Simulation summary

Formula	System	Functional	Remark	Log10 of the uptake rate on W(110) over that on Si3N4 (150 °C)	Log10 of the uptake rate on W(110) over that on Si3N4 (250 °C)	Log10 of the uptake rate on W(110) over that on Si3N4 (350 °C)
bare W(110) versus amorphous Si₃N₄ with surface densities of 4.3 nm⁻² NH₂ and 4.3 nm⁻² NH	initial uptake of dichlorobis(cyclopentadienyl)hafnium with no inhibitor, P_prec = 10 Pa	transition-state theory on rev-vdW-DF2//r2SCAN+rVV10 (no better than guessing on published processes)	this method missed its lab check on sticking probabilities; first steps on ideal surfaces, not a film's selectivity; one patch of a glass that a learned potential made; the reference surface relaxed to a lower form; the slab has a lower form; this approach missed its lab check on selectivity; uptake on W(110) may be too high	8.1	7.3	7.0